1. monoclinic ZrO2 (P21/c), Ga on Zr's site next to Ge on Zr's site, charge 0, spin 1/2, about C1 symmetry, nucleus: Zr with 7 O at 2.09 to 2.25 Å, 3.36 Å from the atom with the most spin: PBEsol on HSE06 geometries (remark: a lower, rearranged state exists; the isotropic part is numerically unsure by about 3 MHz; the isotropic part lacks core polarization) isotropic ⁹¹Zr hyperfine coupling a 5.13 MHz
2. HfZrO4 (Pc, no. 7), nearest-neighbor La_Zr–La_Zr pair, polar orthorhombic phase, Hf and Zr in alternate (001) planes, charge -1, spin 1/2, about C1 symmetry, nucleus: Zr with 7 O at 2.02 to 2.28 Å, 2.12 Å from the atom with the most spin: PBEsol on HSE06 geometries (remark: this charge is never the stable one; the isotropic part is numerically unsure by about 3 MHz; the isotropic part lacks core polarization) isotropic ⁹¹Zr hyperfine coupling a 10.8 MHz
3. ZrSiO4 (I41/amd), La on Zr's site next to interstitial H, charge -1, spin 1/2, about C1 symmetry, nucleus: Zr with 8 O at 2.15 to 2.36 Å, with the most spin: PBEsol on HSE06 geometries (remark: hardly checked against measurements for such a metal; this charge is never the stable one; much of the isotropic part may be the PAW potential's error; the isotropic part is numerically unsure by about 3 MHz; the orbital term is left out, and may be large; the isotropic part lacks core polarization) isotropic ⁹¹Zr hyperfine coupling a 98.6 MHz
4. baddeleyite-type HfO2, nearest-neighbor C_O–Zr_Hf pair, charge +3, spin 1/2, on the O site with 3 Hf at a mean 2.08 Å, about C1 symmetry, nucleus: Zr with 6 O at 2.01 to 2.22 Å and 1 C at 2.63 Å, part of the defect, 2.63 Å from the atom with the most spin: PBEsol on HSE06 geometries (remark: the isotropic part is numerically unsure by about 3 MHz; the isotropic part lacks core polarization) isotropic ⁹¹Zr hyperfine coupling a 3.26 MHz